{"compound": "neutral Nb atom interacting with a neutral Hg atom in vacuum", "system": "spin-polarized (unrestricted), lowest state found", "method": "scalar-relativistic LDA", "remark": "unlike r2SCAN's", "net number of unpaired electrons at 0.4 Å": 3, "net number of unpaired electrons at 0.9 Å": 3}
{"compound": "clean TiN(100) surface", "system": "ordered monolayer of the thiol C2H6S (R-SH → RS* + ½ H2, R = ethyl), areal density 4.48 nm⁻², 2-molecule supercell", "method": "optB88-vdW on rev-vdW-DF2 geometries", "remark": "not checked against measurements; noisy by about 0.05 eV", "work function Φ of the uncoated substrate [eV]": 3.19}
{"compound": "amorphous mixed oxide of indium, gallium and zinc in the atomic proportions 3:1:2", "system": "O atom (of a hydroxyl; neighbours Zn at 2.08 Å (which has 4 O), In at 2.24 Å (6 O), In at 2.24 Å (5 O); H at 0.971 Å; 0.97 Å from the defect) at interstitial H (charge -1; as a hydroxyl; nearest metals Zn at 2.4 Å, Zn at 2.4 Å, In at 2.6 Å, In at 2.7 Å and In at 2.9 Å)", "method": "r²SCAN", "remark": "such values missed their lab check; a learned potential made the glass; the structure isn't a minimum in HSE06; it may ionize in a larger cell; metals trap two of the electrons, and in HSE06 such forms are almost never as stable as charge +1; includes a lasting rearrangement of the glass", "C_Q (e²qQ/h) of ¹⁷O [MHz]": -6.17, "asymmetry parameter of the nuclear quadrupole interaction": 0.31}
{"compound": "clean Co(0001) single-crystal surface", "system": "ordered monolayer of the amine C8H19N (R-NH2 → RNH2*, R = octyl), areal density 3.81 nm⁻², 1-molecule supercell", "method": "BEEF-vdW on rev-vdW-DF2 geometries", "remark": "this kind of calculation missed its lab check; such changes were mostly too negative", "work function shift relative to the uncoated surface [eV]": -2.52}
{"compound": "neutral O atom interacting with a neutral Cr atom in vacuum", "system": "lowest state found, classical two-body scattering using the repulsive portion of V(R), COM collision energy", "method": "scalar-relativistic ωB97M-V", "remark": "not checked against measurements", "momentum-transfer cross section at 100 eV [Å²]": 1.95, "momentum-transfer cross section at 300 eV [Å²]": 1.17, "momentum-transfer cross section at 1000 eV [Å²]": 0.580, "momentum-transfer cross section at 3000 eV [Å²]": 0.242}
{"compound": "F interstitial in an amorphous Ga-Zn mixed oxide (Ga:Zn = 1:2 by moles of metal)", "system": "site occupied as fluoride at defect charge -1, Zn cations 2.03, 2.04 and 2.20 Å from F, electron chemical potential at the CBM, ½F2 reference state", "method": "HSE", "remark": "a learned potential made the glass; not checked against measurements; one site in one model", "energy of formation for charge state -1 [eV]": -3.83}
{"compound": "the aqueous cleavage of the Si-H bond of SiH(SiH3)2-H (a cluster model of silicon) by HO2⁻ (keeping its O-O bond)", "system": "3 further explicit waters, etchant at 1 mol/L, associative path", "method": "ωB97M-V/SMD//B3LYP-D4", "remark": "this method missed its lab check", "ΔG(separated reactants → reactant complex) at 25 °C [kJ/mol]": 22.5, "activation free energy from the separated reactants to the first transition state (Si–O bond formation) at 25 °C [kJ/mol]": 29.0, "free energy of the adduct intermediate relative to the isolated reactants at 25 °C [kJ/mol]": 20.8, "Gibbs energy change from the separated reactants to transition state 2 (Si–H bond scission accompanied by hydrogen transfer) at 25 °C [kJ/mol]": 75.7, "G(product complex) − G(separated reactants) at 25 °C [kJ/mol]": -33.2}
{"compound": "ZrSi2-type LuGe2", "system": "at the r2SCAN equilibrium geometry, lattice constants ordered c < a < b", "method": "r²SCAN with spin–orbit coupling + Boltzmann transport with a constant relaxation time", "remark": "the same calculation in r2SCAN missed its lab check on Hall coefficients for a constant mean free path; so anisotropic that a polycrystal's value can lie far from the mean", "295 K ordinary Hall coeff. (low field, B along a, − for electrons, + for holes) [×10⁻¹⁰ m³/C]": 1.12, "ordinary R_H at 295 K (H ∥ b, low-field limit, negative if electron-like) [×10⁻¹⁰ m³/C]": -0.055, "ordinary Hall coefficient R_0 in the low-field limit (T = 295 K, H ∥ c, negative for electrons) [×10⁻¹⁰ m³/C]": 2.63, "ordinary R_H at 295 K (low-field limit, directional average, negative if electron-like) [×10⁻¹⁰ m³/C]": 1.23}
{"compound": "clean (110) facet of Mo", "system": "reaction Hf(MeCp)2Me(OMe) → Hf(MeCp)2Me* + OMe* (Hf(MeCp)2Me(OMe) = methoxo(methyl)bis(methylcyclopentadienyl)hafnium), A = 1.12 nm², P = 10 Pa", "method": "transition-state theory on r²SCAN+rVV10", "remark": "this method missed its lab check on sticking probabilities; a higher saddle may lie on the way; crowded by its periodic images; other bonds change too", "log10 of the reverse rate constant in s⁻¹ at 250 °C": 3.0}
{"compound": "the gas-phase reaction Ta(NtBu)H(NMe2)2 → Ta(NtBu)(NMe2) + HNMe2", "method": "ωB97M(2)//PBE0-D3(BJ)", "remark": "not checked against measurements", "reaction enthalpy ΔH_r at T = 298 K [kJ/mol]": 338.7}
{"compound": "WCl3 adsorbed on the W(110) surface", "method": "detailed balance with unit sticking on r²SCAN+rVV10//rev-vdW-DF2", "remark": "the same calculation in rev-vdW-DF2 missed its lab check on binding energies; some starts fell apart, so it may be short-lived", "log10 k_des(200 °C) in s⁻¹": -42.5, "log10 k_des(300 °C) in s⁻¹": -31.9, "log10 k_des(400 °C) in s⁻¹": -24.5}
{"compound": "Sc_Al–Sc_Al complex at the 180° (21-30) DW in wurtzite-phase AlN", "system": "IDB* wall with one kink per 2.5 unit cells, moving by kink propagation, q = 0, defect sites (0.333, 0.667, 0) and (-0.667, -0.333, 0) in the non-polar parent cell, wall area per defect 123 Å²", "method": "PBEsol on r²SCAN+rVV10 geometries", "remark": "not checked against measurements", "overall migration barrier of the domain wall past the defect in the easier direction [eV]": 1.468, "overall energy barrier for the domain wall to pass the defect, harder direction [eV]": 1.477, "ΔE‡ for motion of the undefected domain wall, same area of wall [eV]": 1.397}